According to r2SCAN+rVV10, ordered Cd₀.₅Zn₀.₅Se in P3m1, No. 156 (temp. 300 K) has a lattice thermal conductivity (a) of 5.4 W/(m K), a lattice thermal conductivity (b) of 5.4 W/(m K) and a lattice thermal conductivity (c) of 5.1 W/(m K). At the r2SCAN+rVV10 level, ordered In₀.₇₅Ga₀.₂₅Sb in P4̄3m, No. 215 (temp. 300 K) shows a lattice thermal conductivity of 12 W/(m K), an isotopically pure lattice thermal conductivity of 12 W/(m K), a lattice thermal conductivity in 100 nm grains of 4.8 W/(m K), a lattice thermal diffusivity of 9.7 mm²/s, an isochoric heat capacity of 1.21 MJ/(m³ K) and a heat capacity weighted anharmonic linewidth percent of frequency of 0.83.